formula; symmetry; method; rigidity modulus [GPa]; elastic modulus (E) [GPa]; Poisson's ratio; calculated density [g cm⁻³]; inverse volume compressibility [GPa]; universal anisotropy index (5G_V/G_R + K_V/K_R − 6)
LaCoCuP2; I-4m2; r2SCAN; 53.5; 137; 0.28; 6.42; 102; 0.69